Q: What does r2SCAN give for B2 NiMn (Pm-3m) (-0.5% biaxial strain in the (001) plane)?
A: The density of states within about 0.2 eV of the Fermi level is 0.520 states/eV per atom, the mean Fermi velocity is 4.202 10⁵ m/s, the spin polarisation near the Fermi level is -38.51 %, the largest spin moment on one atom is 3.877 μB, the orbital moment of the most magnetic element is 0.002 μB and the energy relative to the unstrained cell is 0.402 meV/atom.

Q: What does LDA give for Sc$_{2}$InN (R-3m)?
A: The density of states within about 0.2 eV of the Fermi level is 0.540 states/eV per atom and the mean Fermi velocity is 4.323 10⁵ m/s.

Task: estimate the LDA result for BaPbAu2As2 (P-3m1) (+1.6% biaxial strain in the (11-20) plane, other dimensions held).
Answer: density of states within about 0.2 eV of the Fermi level 0.175 states/eV per atom

Q: What does WC give for Ca$_{2}$ReO$_{4}$ (I4/mmm) (cell parameters taken from Ca$_{2}$MnO$_{4}$)?
A: The density of states within about 0.2 eV of the Fermi level is 0.226 states/eV per atom.

Q: What does optB88-vdW give for Mn2SbBi (R-3m) (on the lattice of Sc2SbBi)?
A: The density of states within about 0.2 eV of the Fermi level is 0.416 states/eV per atom, the mean Fermi velocity is 6.638 10⁵ m/s, the spin polarisation near the Fermi level is 38.02 % and the largest spin moment on one atom is 3.944 μB.

Task: estimate the r2SCAN result for ThSi2-type YSi2 (I41/amd) (+3.6% biaxial strain in the (001) plane, other dimensions held).
Answer: density of states within about 0.2 eV of the Fermi level 0.443 states/eV per atom, energy relative to the unstrained cell 27.29 meV/atom and mean in-plane stress, positive in tension 5.568 GPa

Q: What does revTPSS give for HfMo$_{2}$Si$_{2}$C$_{5}$ (P3m1)?
A: The density of states within about 0.2 eV of the Fermi level is 0.211 states/eV per atom.

Task: estimate the HISS result for CdI2-type TiTe$_{2}$.
Answer: density of states within about 0.2 eV of the Fermi level 0.240 states/eV per atom and mean Fermi velocity 4.576 10⁵ m/s

Q: What does PBEsol give for ordered Y$_{2}$S$_{0.5}$Se$_{2.5}$ (C2/m) (cell parameters taken from Sc$_{4}$SSe$_{5}$)?
A: The density of states within about 0.2 eV of the Fermi level is 0.192 states/eV per atom.

Q: What does MS-PBEl give for Fe$_{7}$InN$_{2}$ (Fm-3m) (biaxially strained by +1.5% in the (001) plane)?
A: The density of states within about 0.2 eV of the Fermi level is 0.567 states/eV per atom, the spin polarisation near the Fermi level is -46.08 % and the largest spin moment on one atom is 3.134 μB.

Q: What does r2SCAN give for VCu$_{3}$ (P6$_{3}$/mmc) (remark: not the ground state)?
A: The density of states within about 0.2 eV of the Fermi level is 0.868 states/eV per atom, the spin polarisation near the Fermi level is 45.16 %, the shear modulus (Hill average) is 49.66 GPa, the Young's modulus (Hill average) is 132.8 GPa, the elastic constant C11 is 212.3 GPa and the elastic constant C12 is 133.7 GPa.

Task: estimate the vdW-DF3-opt2 result for CaAuHg3 (I4mm) (on the lattice of CaAuZn3).
Answer: density of states within about 0.2 eV of the Fermi level 0.380 states/eV per atom

Task: estimate the PBEsol+U result for SrLa$_{3}$Mg$_{4}$ (P4/mmm).
Answer: density of states within about 0.2 eV of the Fermi level 1.025 states/eV per atom

Q: What does PBEsol+D3(BJ) give for Au$_{4}$Ag$_{2}$Cd$_{3}$ (C2/m) (biaxially strained by -2.4% in the (010) plane, cell otherwise fixed)?
A: The density of states within about 0.2 eV of the Fermi level is 0.298 states/eV per atom.

Task: estimate the r2SCAN result for Sr$_{2}$PdAg (Fm-3m).
Answer: density of states within about 0.2 eV of the Fermi level 0.504 states/eV per atom, mean Fermi velocity 6.420 10⁵ m/s and energy relative to the P21/m structure 69.35 meV/atom

Task: estimate the r2SCAN+SOC result for In2PSb (P-4m2) (at 6 GPa).
Answer: density of states within about 0.2 eV of the Fermi level 0.346 states/eV per atom and mean Fermi velocity 10.68 10⁵ m/s